DFT results

At the scalar-relativistic r²SCAN level, an isolated system of one neutral iron atom and one neutral selenium atom (most stable electronic state found) shows a highest occupied orbital eigenvalue εH at 1.2 Å of -4.86 eV, a highest occupied orbital eigenvalue εH at 1.3 Å of -4.80 eV, a highest occupied orbital eigenvalue εH at 1.4 Å of -4.93 eV, a highest occupied orbital eigenvalue εH at 1.5 Å of -5.02 eV, a highest occupied orbital eigenvalue εH at 1.6 Å of -5.00 eV and a highest occupied orbital eigenvalue εH at 1.8 Å of -4.98 eV. According to r²SCAN+rVV10, polar orthorhombic HfO₂ with Ce substituting for 6.25% of the cations ((001) film, +2% biaxial strain, one Hf₃₀Ce₂O₆₄ SQS) has a ⟨Z*⟩ of Ce of 5.43 e, a ⟨Z*⟩ of Hf of 5.23 e and a ⟨Z*⟩ of O of -2.62 e. According to r²SCAN, interstitial H next to interstitial H in HfSiO4 (I41/amd) (charge 0) has a mean Bader charge per atom for 2 O atoms lying 2.1 Å from the defect center of -1.49 e, a mean Bader charge per atom for 2 O atoms lying 2.2 Å from the defect center of -1.48 e, a Bader partial charge q on one hafnium atom lying 2.2 Å from the defect center of 2.73 e, a mean Bader charge per atom for 2 O atoms lying 2.4 Å from the defect center of -1.48 e, a Bader partial charge q on one silicon atom lying 2.5 Å from the defect center of 3.18 e and a mean Bader charge per atom for 2 Hf atoms lying 2.8 Å from the defect center of 2.73 e. At the r²SCAN level, wurtzite AlN alloyed with B at 4.17% of the cation sites (σ = 0, single SQS configuration, Al₄₆B₂N₄₈) shows a static dielectric constant in the c-plane, strain-clamped of 8.01 and a static dielectric constant parallel to c at constant strain, ε∥^S of 9.35. At the transition-state theory with Eckart tunneling on ωB97M-V//ωB97X-D3(BJ) level, the gas-phase ligand exchange Rh(hfac)(CO)2 + AlH3 → RhH(CO)2 + AlH2(hfac) (hfac: hexafluoroacetylacetonate) (remark: not checked against measurements; in ωB97M-V at 300 °C it's limited by collisions, so only an upper bound; overstated, as the saddle lies below the reactants; the pair may be trapped as a complex) shows a log₁₀ of the second-order rate constant (cm³ molecule⁻¹ s⁻¹) in the infinite-pressure limit at 100 °C of -9.4, a log₁₀ of the second-order rate constant (cm³ molecule⁻¹ s⁻¹) in the infinite-pressure limit at 200 °C of -9.3, a log₁₀ of the second-order rate constant (cm³ molecule⁻¹ s⁻¹) in the infinite-pressure limit at 300 °C of -9.3 and a log₁₀ of the second-order rate constant (cm³ molecule⁻¹ s⁻¹) in the infinite-pressure limit at 400 °C of -9.2. According to r²SCAN on r²SCAN+rVV10 geometries, the reaction Si-O + CH3OH → Si-OCH3 + H-O of one molecule with one Si-O bond in non-crystalline SiO₂ (single 1.64 Å bond picked for low TS energy, attacked Si 4-fold coordinated by O, leaving O 2-fold coordinated by Si, bond angle at that O 128°) (remark: not checked against measurements; a learned potential made the glass) has an initial-state energy (molecule next to the bond) referenced to the free gas and the bare glass of 0.02 eV. At the r²SCAN+rVV10//rev-vdW-DF2 level, the reaction TaCp(CO)3* → Ta(CO)3* + (Cp)* on Al-terminated Al3Ta(110) (remark: this method puts whole depositions too far uphill) shows a ΔrE for separately adsorbed species of 0.32 eV. According to r²SCAN, an interstitial Na atom in anatase TiO₂ (minimum-energy geometry along the jump path) (remark: not checked against measurements) has a relaxation volume at charge +1, Fermi level at the top of the valence band of 7.3 Å^3 and a relaxation volume ΔV_rel of the +1 charge state, Fermi energy at the conduction band edge of 6.7 Å^3. According to transition-state theory on rev-vdW-DF2//r²SCAN+rVV10 (no better than guessing on published processes), the initial uptake of tricarbonyl(trimethylenemethane)ruthenium after the inhibitor 3-hexyne (100 Pa; a layer with a one-molecule gap in each cell wherever it stays) on TiN(100) (bare) vs. a-Si₃N₄ (NH₂: 4.3 nm⁻², NH: 4.3 nm⁻²) (P_prec = 10 Pa) (remark: this method missed its lab check on sticking probabilities; first steps on ideal surfaces, not a film's selectivity; one patch of a glass that a learned potential made; the limits are for a further step that takes 1 s or no time; the slab has a lower form; this approach missed its lab check on selectivity) has a log₁₀ of uptake rate on TiN(100) over Si₃N₄ (lower limit, 150 °C) of 3.8, a log₁₀ of uptake rate on TiN(100) over Si₃N₄ (lower limit, 250 °C) of 0.6, a log10(r_TiN(100)/r_Si₃N₄) upper bound (150 °C) of 13.7 and a log10(r_TiN(100)/r_Si₃N₄) upper bound (250 °C) of 12.0. According to HSE06 at r²SCAN's lattice, interstitial H in bixbyite In2O3 (Ia-3) (charge +1, C1 symmetry, local vibrational mode: the highest of 4, mainly a stretch of O-H) (remark: rough, as the stretch pulls hard on its neighbours) has a harmonic wavenumber of 3379 cm-1. According to scalar-relativistic PBE0, an isolated pair of neutral Li and Te atoms (lowest electronic state found, relative to the separate atoms) (remark: not checked against measurements) has an energy relative to the separated atoms at R = 1.4 Å of 7.466 eV, an energy relative to the separated atoms at R = 1.5 Å of 4.650 eV, an energy relative to the separated atoms at R = 1.6 Å of 2.594 eV, an energy relative to the separated atoms at R = 1.8 Å of 0.045 eV and an energy relative to the separated atoms at R = 2 Å of -1.537 eV. According to spin-polarized r²SCAN+rVV10 on geometries relaxed without spin, a shorted capacitor of tetragonal (P4mm) PbTiO3 (001) between RuO2-ended SrRuO3(001) electrodes (17 cation planes thick, ending in PbO, cubic perovskite SrRuO3 strained to fit the film, abrupt single-domain model, with Sr in place of all the outermost cations at its top interface, polarized away from the top interface) (remark: the same calculation in HSE06 missed its lab check; sensitive to spin; a band edge is near the Fermi level in r2SCAN+rVV10, so carriers may spill into the film) has a φBn at the interface where P points from the electrode into the film of 1.50 eV, an n-type Schottky barrier with polarisation pointing towards the interface of 0.21 eV, a φBp at the interface where P points from the electrode into the film of 0.45 eV and a depth of the valence-band maximum below the electrode Fermi level (P toward the interface) of 1.73 eV.